Simulation summary

α-quartz SiO2 [P3221], C on O's site, charge +2 by r²SCAN => Bader partial charge q on one silicon atom lying 1.0 Å from the defect center 3.06 e, Bader partial charge q on one oxygen atom lying 1.6 Å from the defect center -1.27 e, Bader partial charge q on one oxygen atom lying 1.8 Å from the defect center -1.58 e, Bader partial charge q on one oxygen atom lying 2.0 Å from the defect center -1.61 e, Bader partial charge q on one oxygen atom lying 2.7 Å from the defect center -1.65 e, Bader partial charge q on one silicon atom lying 2.7 Å from the defect center 3.14 e
gas-phase reaction Mg(acac)2(NH2Me) → Mg(acac)2 + MeNH2, acac: acetylacetonato by a collision-limit estimate on ωB97M-V//PBE0-D3(BJ) (remark: not checked against measurements) => log10 of an upper bound on the high-pressure rate constant in s⁻¹ at 200 °C 10.6, log10 of an upper bound on the high-pressure rate constant in s⁻¹ at 300 °C 11.8, log10 of an upper bound on the high-pressure rate constant in s⁻¹ at 400 °C 12.7
S-doped GaAs (F-43m, 6.25% of As sites substituted, 1.4×10²¹ cm⁻³), periodic neutral impurities, r2SCAN lattice of the undoped host, spin-orbit coupling neglected by TASK on r2SCAN geometries (remark: not checked against measurements; the Fermi level is uncertain; the sampled k-points may miss some valleys) => height of the Fermi level above the conduction band bottom 0.879 eV
gas-phase dissociative ionization e⁻ + Mo(NtBu)2Me2 → Mo(NtBu)2Me + CH3⁺ + 2 e⁻ by PBE0-D3(BJ)//ωB97X-D3(BJ) (remark: not checked against measurements) => 0 K thermochemical limit for the reaction 12.92 eV